Calculated properties

Formula  Symmetry  System  Theory  Remark  Result
an extra Ni atom in amorphous SiBCN with 8% H  -  mean over cells' lowest sites  DD-PBE0 on r2SCAN geometries  not checked against measurements; the glass is a bond-switching model; the guest binds to a flaw of the glass in some cells  (0/−1) thermodynamic transition level above the valence band edge 2.95 eV
glassy As$_2$Se$_3$  -  reaction As-As + HCl → As-Cl + H-As of one molecule with one As-As bond, at one 2.52 Å bond picked as typical, with the attacked As bonded to 2 Se and 1 As, and the leaving As to 2 Se and 1 As at angles of 93° and 106° to the bond, at the transition state  r2SCAN+rVV10  a learned potential made the glass; other bonds change too; the highest of 4 saddles  distance d between the As at the site of attack and the leaving As 2.50 Å; interatomic distance from the attacked As center to the Cl of the reacting molecule 2.90 Å; separation of the migrating hydrogen from the molecule-derived chlorine 2.73 Å; internuclear distance r from the migrating H to the leaving-group As 1.64 Å
bare WC(0001), ending in W  -  ordered monolayer of the amine C18H39N (R-NH2 → RNH2*, R = octadecyl), packing density 5.47 molecules/nm², 2 per supercell  rev-vdW-DF2  not checked against measurements  grafting energy per molecule from the vapour onto the ungrafted surface (favourable when negative) -2.50 eV; area-normalized reaction energy with respect to the uncoated substrate and the vapor (negative values favorable) -13.6 eV/nm²; surface work function prior to functionalisation 5.15 eV
reaction [Sc(H$_2$PO$_4$)(H$_2$O)$_5$]²⁺ ⇌ [Sc(HPO$_4$)(H$_2$O)$_5$]⁺ + H⁺ in aqueous solution  -  ligand, in any protonation state: phosphate  ωB97M-V/SMD//B3LYP-D4 with 12 explicit outer waters plus a DLPNO-CCSD(T) correction found without them  the same calculation in ωB97M-V/SMD missed its lab check; the method's mean absolute error on like measurements is 1.9 log units  dissociation constant (pKa, 25 °C) 1.2
SiH(CH$_3$)$_3$* decomposition to Si(CH$_3$)$_3$* and H* on the (0001) face of ruthenium carrying 2.5 acetylacetonate groups per square nanometer  -  1.59 nm² cell, acac: acetylacetonate  optB88-vdW//rev-vdW-DF2  the same calculation in rev-vdW-DF2 missed its lab check on clean surfaces' barriers; the barrier may be far too high, as the top wasn't joined to the reactant; any barrier to entering the layer is left out; no saddle, as the path falls straight to the products  E$_{max}$(proposed path) − E(gas-phase reactant) -0.36 eV
monoclinic InGaZnO$_4$  #10  Mg-vacancy pair ($\mathrm{Mg_{Zn}}$–$\mathrm{V_{In}}$), cation-ordered structure, In site coordinated by 6 O, average distance 2.19 Å, total magnetic moment 1 μB for q = -2 and 0 μB for q = -3  r2SCAN + one-dimensional multiphonon theory with HSE06 coupling  the same atoms are lower as another defect; the pair isn't bound at some charges; from an extrapolated curve; other routes probably dominate; such values missed their lab check badly, and real capture can be far faster  hole capture cross section by direct multiphonon emission at room temperature for the defect in charge state -3 1.7e-15 cm²
Zn-doped polar orthorhombic Hf$_{0.5}$Zr$_{0.5}$O$_2$ (Pca2₁) with Zn on 3.12% of cation sites and charge-compensating vacancies on 1.56% of O sites  -  biaxially strained (+2%) (111) film, single Zr$_{16}$Hf$_{15}$ZnO$_{63}$ SQS, coherent polarization reversal through the tetragonal structure  r2SCAN+rVV10  the tetragonal structure is distorted  mean anion displacement relative to the cations 0.486 Å; Z* of an anion averaged over its travel -1.95 e
θ-Al$_2$O$_3$  #12  Cl in an interstitial position, at the energy minimum of the migration path  DFT-HSE06  a rival form or path lies close; not checked against measurements  relaxation volume for q = +1, E$_F$ at the VBM 17.1 Å^3; trace of the relaxation volume tensor for q = +1, E$_F$ at the CBM 24.4 Å^3
Si  -  Au-Cr pair ($\mathrm{Au_{Si}}$–$\mathrm{Cr_{i}}$), spin magnetic moments of 2 and 3 μB in charge states +1 and 0, respectively  DD-r2SCAN  may be a broken-symmetry spin state  offset ΔQ of the potential energy curve minima for charge states +1 and 0 0.89 amu^½ Å; maximum ionic displacement between the +1 and 0 charge states 0.04 Å
amorphous In-Zn mixed oxide with a molar In-to-Zn ratio of 1:3  -  Zn atom (neighbours O at 1.96, 2.05 and 2.08 Å; H at 1.75 Å; nearest metal Zn at 2.86 Å; 1.75 Å from the defect) at an O vacancy holding two H (charge 0; as two H on metals; the missing O was bonded to 3 In and 1 Zn; nearest metals In at 1.7 Å, Zn at 2.3 Å, In at 2.4 Å, In at 2.7 Å and In at 3.6 Å)  DFT-r2SCAN  such values missed their lab check; a learned potential made the glass  ⁶⁷Zn quadrupole coupling C_Q (eQV_zz/h) -21.0 MHz; asymmetry parameter of the nuclear quadrupole interaction 0.26
antipolar orthorhombic (Pbca) Hf$_{0.5}$Zr$_{0.5}$O$_2$ doped with 12.5 cat.% Y, charge-compensated by oxygen vacancies on 3.12% of the O sites  -  polar-phase (001) in-plane lattice, ε$_∥$ = +2%, this phase in its lowest-energy epitaxial orientation, single quasirandom Hf$_{14}$Zr$_{14}$Y$_4$O$_{62}$ supercell  DFT-r2SCAN  not checked against measurements  computed band gap E$_g$ (counting any defect levels) 4.30 eV
GaN  -  Ge-Li pair ($\mathrm{Ge_{Ga}}$–$\mathrm{Li_{Ga}}$), spin magnetic moments of 1 and 0 μB in charge states 0 and -1, respectively  DFT-r2SCAN  from an extrapolated curve; such values missed their lab check  reorganization energy in charge state 0, from the optimized geometry of charge state -1 0.37 eV; mean number of phonons emitted (Huang–Rhys factor) on relaxing in charge state 0 from the charge -1 geometry 9.2
an Al vacancy near the interface of pseudomorphic Al0.25Ga0.75N on GaN(0001)  -  4.2 Å into the Al0.25Ga0.75N from interface 1, the Ga face, (0001), of GaN against Al0.25Ga0.75N, at a site bonded to 4 N  DFT-r2SCAN  one site in one model; the defect moves or rebonds away from this site; the same calculation in HSE06 missed its lab check  (+3/+2) charge transition level above the VBM of GaN 0.35 eV; (+2/0) charge transition level above the VBM of GaN 0.06 eV
bare rutile SnO2(110)  -  surface Sn atom (bonded to 5 O, and to Cl of the adsorbate; 1.3 Å below the adsorbate-free surface's top heavy atom) beside reacted SiMe3Cl (split into C3H9Si (on O) and Cl (on Sn)), coverage 0.78 per nm²  r2SCAN+rVV10  other products may be lower  distance from Sn to its nearest bonded O neighbour 2.08 Å; largest bonded Sn–O distance 2.11 Å; Sn–Cl(ads) bond length 2.37 Å
amorphous In-Ga-Zn oxide (In:Ga:Zn = 1:4:1)  -  O atom (neighbours Ga at 1.81 Å (which has 4 O), Zn at 1.92 Å (4 O), Zn at 1.97 Å (4 O); 2.63 Å from the defect) at an O vacancy (charge +2; the missing O was bonded to 2 Ga and 2 Zn; nearest metals Ga at 2.0 Å, Zn at 2.4 Å, Ga at 2.8 Å, Zn at 2.9 Å and Zn at 3.3 Å)  HSE06 ΔSCF on r2SCAN geometries  not checked against measurements; a learned potential made the glass; without the cell's charged background, about 0.2 eV higher per unit of positive charge  E$_B$(O 1s) − ⟨E$_B$(O 1s, defect-free film)⟩ -0.18 eV
GaAs  -  Cd on the Ga site, net charge -1 e  HSE06 (partly with r2SCAN force constants) + T-matrix  not checked against measurements; the defect's scattering is probably a little low; a charged defect's resonance can depend on the cell's size  lowest resonance frequency of phonon scattering from scattering phase shifts, sharp and broad resonances alike 1.8 THz